DFT results

monoclinic ZrO2 (P21/c), La on Zr's site next to Nb on Zr's site, charge +1, spin 1/2, about C1 symmetry, nucleus: Zr with 7 O at 2.03 to 2.51 Å, 2.51 Å from the atom with the most spin by r2SCAN on HSE06 geometries (remark: a lower, rearranged state exists) → ⁹¹Zr quadrupole coupling constant C_Q 28.4 MHz, N↑ − N↓ in the atom's Voronoi cell -0.014 electrons
HfZrO4 (Pc), pair made of a substitutional nitrogen impurity at the oxygen site and a substitutional gallium impurity at the hafnium site, polar orthorhombic phase, Hf and Zr in alternate (001) planes, charge +1, spin 1/2, on the O site with 2 Hf and 1 Zr at a mean 2.11 Å, about C1 symmetry, nucleus: Zr with 7 O at 2.04 to 2.31 Å, 3.08 Å from the atom with the most spin by DD-PBE0 on HSE06 geometries → ⁹¹Zr quadrupole coupling constant C_Q -42.6 MHz, N↑ − N↓ in the atom's Voronoi cell 0.010 electrons